Simulation summary

formula & space group & system & method & remark & result \\
\hline
Al diffusion along the Σ17 (410)[001] symmetric tilt grain boundary in fcc Cu & - & - & r²SCAN & this method missed its lab check & relative stability of substitutional Al (energy above the lowest-energy Al state there) 0.00 eV; energy of the Al_Cu–v_Cu pair above the most favourable Al configuration there 0.38 eV; interstitial or interstitialcy Al defect energy, with the most stable Al state there as zero 0.29 eV \\
an O vacancy near the interface of GeO2 on Ge(001) & - & 4.9 Å into the amorphous GeO2 from interface 2, at a site bonded to 2 Ge & r²SCAN & one site in one model; shallow levels aren't counted & stable charge q for E$_{V}$ ≤ E$_{F}$ ≤ E$_{C}$ of Ge 0.00 e \\
AlCl3 adsorbed on TiN(111), with a full layer of NH in the places of the next N & - & coverage 1.08 per nm², intact & vdW-DF2 & an idealized termination; a bond of the surface opens & shortest Al-N bond length between adsorbate and surface 1.90 Å \\
OH-terminated α-Al$_{2}$O$_{3}$(0001) with a bridging-OH coverage of 15.3 per nm² & - & reaction O-H* + AlCl3 → O-AlCl2* + HCl (first ligand exchange), A = 1.37 nm² per surface cell & transition-state theory on ωB97M-V//r2SCAN+rVV10 & r2SCAN+rVV10 missed its lab check on barriers; the products lie above the transition state & lg(k/s⁻¹), adsorbed state → TS, at 100 °C -1.3; lg(k/s⁻¹), adsorbed state → TS, at 200 °C 1.8; lg(k/s⁻¹), adsorbed state → TS, at 300 °C 3.8; lg(k/s⁻¹), adsorbed state → TS, at 400 °C 5.2 \\
MgSiO$_{3}$ with an amorphous structure & - & reaction Si-O + HF → Si-F + H-O of one molecule with one Si-O bond, at one 1.62 Å bond picked for a low product, with the attacked Si bonded to 4 O, and the leaving O to 1 Si and 2 Mg at angles of 91° and 170° to the bond, in the product & r2SCAN+rVV10 & a learned potential made the glass; other bonds change too; the molecule splits at another bond first & Bader charge on Si at the site of attack 3.21 e; net atomic charge of the leaving O from Bader analysis -1.42 e; Bader charge on the F atom of the molecule -0.91 e; transferred-H Bader charge 0.61 e \\
amorphous multicomponent oxide with In, Ga and Zn cations in a mole ratio of 2:1:2 & - & O atom (bonded to 3 In; 3.74 Å from the defect) at an O vacancy (charge +2; the missing O was bonded to 2 In and 2 Zn; nearest metals Zn at 1.8 Å, In at 2.3 Å, Zn at 2.9 Å, In at 2.9 Å and Zn at 3.2 Å) & HSE06 on r2SCAN geometries & such values missed their lab check; a learned potential made the glass & NQCC C_Q for ¹⁷O 5.80 MHz \\
α-cristobalite SiO2(101) with 4.9 single silanols per nm² & - & O atom (in C9H24HfN3O3; bonded to H and O) of the adsorbed product of the step O-Hf(NEtMe)3* + O3 → O-Hf(NEtMe)2(NMeCHMe-OOOH)* (earlier: Hf(NEtMe)4 binds at O-H and loses NEtMe as HNEtMe), coverage 0.61 per nm² & r2SCAN ΔSCF on r2SCAN+rVV10 geometries & its lab check passed, but had no case like this; the product may have lower forms & initial-state contribution to the O 1s core-level shift relative to the substrate peak 2.08 eV \\
HfO2 & Pca21 & interstitial O, charge +1, spin 1/2, about C1 symmetry, nucleus: O with 4 Hf at 2.13 to 2.30 Å, 2.54 Å from the atom with the most spin & PBEsol on HSE06 geometries & this charge is never the stable one; the electron may be partly the host's own & ¹⁷O isotropic hyperfine coupling constant -3.37 MHz; ¹⁷O dipolar hyperfine coupling T (A∥ = a$_{iso}$ + 2T) -3.54 MHz; C$_{Q}$(¹⁷O) -1.18 MHz; local spin population from Voronoi analysis 0.020 electrons \\
CH$_{3}$NC(CH$_{3}$)(O)NCH$_{3}$* + O* → CH$_{3}$NC(CH$_{3}$)(O)NCH$_{2}$* + OH* on Co(0001) & - & - & harmonic transition-state theory on rev-vdW-DF2 & this method missed its lab check on barriers & log10 of the forward rate coefficient in s⁻¹ per surface site at 200 °C, for unit coverages of the reactants 1.2; log10 of the forward rate coefficient in s⁻¹ per surface site at 300 °C, for unit coverages of the reactants 3.3; log10 of the forward rate coefficient in s⁻¹ per surface site at 400 °C, for unit coverages of the reactants 4.7; log10(k$_{rev}$/s⁻¹) at 300 °C, per site at unit coverages 3.9 \\
rock salt GaN with Zn on 16.7% of the cation sites and Zr on 16.7% of the cation sites & - & stress-free, one quasi-random Ga32Zn8Zr8N48 cell & r2SCAN+rVV10 & - & CN_eff(Ga) 5.8; average bond length of Ga 2.121 Å; CN_eff(Zr) 5.8; average bond length of Zr 2.191 Å; CN_eff(Zn) 5.7; average bond length of Zn 2.197 Å \\
cleavage of the Si–O bond in Si(OH)$_{3}$-OH by aqueous H$_{2}$SO$_{4}$ & - & with 3 extra water molecules treated explicitly, 1 mol L⁻¹ preassembled etchant, via an associative pathway & r2SCAN-D4/SMD//B3LYP-D4 & this method missed its lab check & relative Gibbs energy of the pre-reactive complex (25 °C, separated reactants as zero) 9.3 kJ mol⁻¹; Gibbs free energy of the first transition state (Si-O bond formation and 2 H transfers) relative to the separated reactants at 25 °C 46.6 kJ mol⁻¹; G(first intermediate, adduct) − G(separated reactants) at 25 °C 41.0 kJ mol⁻¹; Gibbs free energy change from the separated reactants to the second intermediate, an adduct, at 25 °C 42.3 kJ mol⁻¹; free energy of the second transition state (Si–O bond breaking) relative to the isolated reactants at 25 °C 46.3 kJ mol⁻¹; ΔG$_{PC}$ relative to isolated reactants (T = 25 °C) 16.8 kJ mol⁻¹ \\
reaction SiH$_{3}$F(g) → SiH$_{2}$F(g) + H(g) & - & - & B2GP-PLYP-D3(BJ)//ωB97X-D3(BJ) & not checked against measurements & D_0 3.91 eV \\